Simulation summary

tetragonal Al1 Cr1 P1 (I4mm, tetragonal)
functional: r²SCAN
quadrupole coupling size (Al): 7.74 MHz
highest NQR line (Al): 2.32 MHz
field gradient Vzz (P): 3.61 ×10²¹ V/m²
field gradient's asymmetry (P): 0.00

monoclinic Fe2 O12 Se4 Sr1 (P2/m, monoclinic)
functional: r2SCAN+U
electrons per atom (filled shells, Fe 3d): 5.6
band centre from the valence band top (filled shells, Fe 3d): -5.71 eV
electrons per atom (filled shells, Se 4p): 2.1
band centre from the valence band top (filled shells, Se 4p): -4.68 eV
electrons per atom (filled shells, O 2p): 5.0
band centre from the valence band top (filled shells, O 2p): -2.63 eV

tetragonal Co1 Mn2 Ni9 (P4/mmm, tetragonal)
functional: r²SCAN
log moment slope with log volume: 0.53
hydrostatic bulk modulus: 188 GPa

rhombohedral Na1 Pu1 S2 (R3̄m, rhombohedral)
functional: r2SCAN shifted to the HSE06 gap
refractive index at 589 nm (across c): 2.71
refractive index at 589 nm (along c): 2.21